Simulation summary

r2SCAN predicts that the (100) surface plane of SnCuBa (space group P4/nmm) (film thickness 9.4 Å) (remark: doubtful) has a density of states within about 0.2 eV of the Fermi level of 0.630 states/eV per atom. HISS predicts that Bi on the Pt site (site 2 of 2) in Pt2Ta2ZrSe10 (space group P3m1) (substituted fraction x = 1/6) has a density of states within about 0.4 eV of the Fermi level of 0.268 states/eV per atom.